DFT results

monoclinic Be$_2$Sn$_2$BiSb$_3$ [No. 5] was studied in PBEsol, where its computed energy band gap equals 0.00 eV. rhombohedral Ba$_3$Ca$_3$Bi$_2$SbH$_3$ [No. 155] was studied in SCAN+rVV10, where its E$_{form}$ equals -0.91 eV atom⁻¹. Within r²SCAN, monoclinic InCu$_2$Ga$_3$O$_6$ [No. 12] is found to have an E$_{form}$ of -1.46 eV atom⁻¹. orthorhombic CdMg$_3$S$_3$Se [No. 25] was studied in r2SCAN+D3(BJ), where its E$_{form}$ equals -1.43 eV atom⁻¹.